DFT results

compound & space group & theory & energy of formation [eV/atom] \\
\hline
tetragonal TbPd2Si2 & I4/mmm, #139 & r2SCAN & -0.99 \\
MgTb$_2$Ge$_2$ & P4/mbm & r2SCAN & -0.89 \\